Calculated properties

* BaHfCCl (space group #160): DFT (PBE) density of states within about 0.4 eV of the Fermi energy 0.353 states/eV per atom
* Nb5C2N3 (space group P-6m2), neutral N vacancy (site 2 of 2), 40-atom cell: DFT (PBEsol) density of states within about 0.4 eV of the Fermi energy 0.430 states/eV per atom
* Ba2CuO3 (space group Immm): DFT (PBEsol) density of states within about 0.4 eV of the Fermi energy 0.126 states/eV per atom
* Ru-Cu-Al compound RuCu₄Al₁₀ (space group #166): RPBE density of states within about 0.4 eV of the Fermi energy 0.341 states/eV per atom
* Na2H (space group P-3m1), neutral H vacancy, 27-atom cell: optB88-vdW density of states within about 0.4 eV of the Fermi energy 0.193 states/eV per atom
* Mg2Mo3O8 (space group P63mc), neutral O vacancy (next to 2 Mg and 2 Mo), 26-atom cell: DFT (PBEsol) (remark: doubtful: the average over energy may be far from the value at the Fermi level itself, and can even change the other way) density of states within about 0.4 eV of the Fermi energy 0.165 states/eV per atom
* L10 TiAl: DFT (PBEsol) density of states within about 0.4 eV of the Fermi energy 0.878 states/eV per atom
* AlNbCSi (space group #160), neutral Vac_Si center, simulation box of 28 atoms: DFT-LDA density of states within about 0.4 eV of the Fermi energy 0.336 states/eV per atom
* tetragonal YBa₂Cu₃O₆, C_O center (6-fold site), C doping level: 8.33%: DFT (PBEsol) density of states within about 0.4 eV of the Fermi energy 0.176 states/eV per atom
* CdSnP2 (space group R3m): DFT (PBE) density of states within about 0.4 eV of the Fermi energy 0.164 states/eV per atom
* Si₃CGe₂ (space group #156): DFT-LDA density of states within about 0.4 eV of the Fermi energy 0.148 states/eV per atom
* ThNi2P2 (space group P4/nmm): DFT (PBEsol) density of states within about 0.4 eV of the Fermi energy 0.424 states/eV per atom
* AuSb2 (space group Pa-3), Pt substituting for Au, 1 in 8: DFT (PBE) density of states within about 0.4 eV of the Fermi energy 0.427 states/eV per atom
* NbSeTe (space group #187), neutral Oᵢ center, simulation box of 24 atoms: r²SCAN+rVV10 (remark: doubtful) density of states within about 0.4 eV of the Fermi energy 0.722 states/eV per atom
* NiMoP2 (space group P63/mmc), Mn substituting for Mo, 1 in 8: DFT (r2SCAN) density of states within about 0.4 eV of the Fermi energy 0.320 states/eV per atom, spin polarization around the Fermi energy 7.22 %, maximum local spin moment 2.591 μ_B
* Nb-Mo compound NbMo₂ (space group #69), Ta_Nb center, Ta doping level: 8.33%: DFT (PBEsol) density of states within about 0.4 eV of the Fermi energy 0.572 states/eV per atom
* FeB-type TiSi (space group Pnma), neutral Ti vacancy, 32-atom cell: DFT (PBEsol) density of states within about 0.4 eV of the Fermi energy 0.483 states/eV per atom
* HfTiSi₄ (hafnium titanium silicide) (space group #38): DFT (PBE) density of states within about 0.4 eV of the Fermi energy 0.267 states/eV per atom
* Ta2VB6 (space group R-3m): DFT (PBE) (remark: doubtful) density of states within about 0.4 eV of the Fermi energy 0.397 states/eV per atom
* Ca-Au compound CaAu₅ (space group #216), neutral Vac_Au center (16-fold site), simulation box of 24 atoms: DFT (r2SCAN) density of states within about 0.4 eV of the Fermi energy 0.287 states/eV per atom
* rutile-type RuO₂, Cl_O center, Cl doping level: 12.5%: DFT (PBEsol) (remark: doubtful: the average over energy may be far from the value at the Fermi level itself, and can even change the other way) density of states within about 0.4 eV of the Fermi energy 0.616 states/eV per atom
* Pt₆Ta₂Si (platinum tantalum silicide) (space group #174): WC density of states within about 0.4 eV of the Fermi energy 0.557 states/eV per atom
* P (space group #64): DFT-LDA density of states within about 0.4 eV of the Fermi energy 0.091 states/eV per atom
* Sr2RuNbO6 (space group I4/m): DFT (PBE) density of states within about 0.4 eV of the Fermi energy 0.300 states/eV per atom, spin polarization around the Fermi energy -61.45 %, maximum local spin moment 0.767 μ_B